First-principles data

Calculations on CsMgGaBr4 [P21/m] with r²SCAN+rVV10 yield a ΔE_hull of 109 meV/atom, an energy of cohesion of 3.10 eV atom⁻¹ and a mass per unit volume of 3.85 g/cm³.
Calculations on orthorhombic Ca4AlSi3 [Pmm2, orthorhombic] with r²SCAN yield a bulk modulus B of 51 GPa.
Calculations on RbMnAuCl6 [C2] with r²SCAN+U+rVV10 yield a nearest-neighbour Au–Cl distance of 2.30 angstrom, a nearest-neighbour Mn–Cl distance of 2.37 angstrom and a nearest-neighbour Rb–Cl distance of 3.22 angstrom.
With r²SCAN, we obtain for YTiSb [I4/mmm] a Ti spin moment magnitude (with SOC) of 1.30 Bohr magnetons.
With r²SCAN, we obtain for monoclinic Sc2OSe2 [C2/m, monoclinic] an average volume per atom of 20.3 Å3/atom.
Calculations on tetragonal Zr6MoRh [I4/mmm, tetragonal] with r²SCAN yield a shear modulus μ of 44.3 GPa, an E of 118 GPa, a Poisson's coefficient ν of 0.33, a mass per unit volume of 7.55 g/cm³, a bulk modulus under hydrostatic loading of 114 GPa and a universal anisotropy factor AU of 0.44.
With r²SCAN+U shifted to the HSE06 gap, we obtain for monoclinic K3Ni2AsO6 [C2/m, monoclinic] a long-wavelength index of refraction of 1.88, a high-frequency dielectric constant of 3.53, a n at 589 nm of 1.91, a zero-frequency electronic birefringence Δn(0) of 0.071, a Δn(589 nm) of 0.080 and an Abbe number (νd) of 38.
Calculations on dittmarite-type NH4CoPO4·H2O with r²SCAN+U+rVV10 yield a net spin moment of 0.00 μB per atom.
With r²SCAN, we obtain for orthorhombic NbVFe [Imma, orthorhombic] an imaginary dielectric function ε2 (interband only) at 0.5 eV of 53, an imaginary dielectric function ε2 (interband only) at 0.75 eV of 44, an imaginary dielectric function ε2 (interband only) at 1 eV of 44, an imaginary dielectric function ε2 (interband only) at 1.25 eV of 41, an imaginary dielectric function ε2 (interband only) at 1.5 eV of 36 and an imaginary dielectric function ε2 (interband only) at 2 eV of 37.
Calculations on orthorhombic KIn(TeO3)2 [Pnma, orthorhombic] with r²SCAN yield a CBM effective mass of 2.00 m₀.
With r²SCAN, we obtain for tetragonal La2MnPt4Sn3 [P-4m2, tetragonal] a slope of ln(magnetic moment) vs. ln(volume) of 0.30 and a bulk modulus under hydrostatic loading of 114 GPa.
With r²SCAN, we obtain for monoclinic CsKBiO3 [C2/c, monoclinic] a 450 nm reflectance of 12 %, a 550 nm reflectance of 12 %, a 633 nm reflectance of 10 % and a 650 nm reflectance of 9 %.